First-principles data

Crystal, Space group, Method, Remark, Result, lab value
PdCa2O4, Pbam, r²SCAN, -, highest phonon frequency ω_max 625 cm-1; maximum ωLO(Γ) 625 cm-1; average phonon frequency 348 cm-1; Debye temperature from the first moment of the phonon density of states 667 K; largest gap in the phonon spectrum 0 cm-1; ZPE 64.6 meV per atom, -
CrMn5O8, C2/m, r²SCAN+U, -, highest phonon frequency ω_max 671 cm-1; maximum ωLO(Γ) 671 cm-1; average phonon frequency 361 cm-1; Debye temperature from the first moment of the phonon density of states 693 K; largest gap in the phonon spectrum 0 cm-1; ZPE 67.2 meV per atom, -
AsTe, P-3m1, r²SCAN+rVV10, "has imaginary modes; may be too low, without LO-TO splitting", highest phonon frequency ω_max 230 cm-1, -
Ba3NiRu2O9, P63/mmc, r²SCAN+U, -, highest phonon frequency ω_max 749 cm-1; average phonon frequency 304 cm-1; Debye temperature from the first moment of the phonon density of states 584 K; largest gap in the phonon spectrum 25 cm-1; ZPE 56.6 meV per atom; constant-volume specific heat capacity at 298 K 0.372 J/g·K, -
MoMgSr2O6, I4/m, r²SCAN, -, highest phonon frequency ω_max 824 cm-1; average phonon frequency 334 cm-1; Debye temperature from the first moment of the phonon density of states 640 K; largest gap in the phonon spectrum 72 cm-1; ZPE 62.0 meV per atom; constant-volume specific heat capacity at 298 K 0.501 J/g·K, -
Mg2Ca7N6, C2/m, r²SCAN, -, highest phonon frequency ω_max 569 cm-1; maximum ωLO(Γ) 569 cm-1; average phonon frequency 292 cm-1; Debye temperature from the first moment of the phonon density of states 560 K; largest gap in the phonon spectrum 0 cm-1; ZPE 54.3 meV per atom, -
ScBiS3, R3c, r²SCAN, -, highest phonon frequency ω_max 354 cm-1; maximum ωLO(Γ) 354 cm-1; average phonon frequency 181 cm-1; Debye temperature from the first moment of the phonon density of states 348 K; largest gap in the phonon spectrum 25 cm-1; ZPE 33.7 meV per atom, -
InYS3, P2_1/m, r²SCAN+rVV10, -, highest phonon frequency ω_max 409 cm-1; maximum ωLO(Γ) 409 cm-1; average phonon frequency 190 cm-1; Debye temperature from the first moment of the phonon density of states 365 K; largest gap in the phonon spectrum 0 cm-1; ZPE 35.4 meV per atom, -
NdTeF, P4/nmm, r²SCAN, -, highest phonon frequency ω_max 365 cm-1; maximum ωLO(Γ) 364 cm-1; average phonon frequency 148 cm-1; Debye temperature from the first moment of the phonon density of states 284 K; largest gap in the phonon spectrum 0 cm-1; ZPE 27.6 meV per atom, -
Zn4TeSe3, P-43m, r²SCAN+rVV10, -, highest phonon frequency ω_max 240 cm-1; maximum ωLO(Γ) 240 cm-1; average phonon frequency 148 cm-1; Debye temperature from the first moment of the phonon density of states 284 K; largest gap in the phonon spectrum 0 cm-1; ZPE 27.5 meV per atom, -
AlB2-type NbB2, P6/mmm, r²SCAN, -, highest phonon frequency ω_max 813 cm-1; average phonon frequency 473 cm-1; Debye temperature from the first moment of the phonon density of states 907 K; largest gap in the phonon spectrum 183 cm-1; ZPE 87.9 meV per atom; constant-volume specific heat capacity at 298 K 0.425 J/g·K, "Debye temperature = 606 K (calorimetric, low-temperature heat capacity)"
Ba3P4O13, P-1, r²SCAN, -, highest phonon frequency ω_max 1265 cm-1; maximum ωLO(Γ) 1265 cm-1; average phonon frequency 466 cm-1; Debye temperature from the first moment of the phonon density of states 893 K; largest gap in the phonon spectrum 121 cm-1; ZPE 86.6 meV per atom, -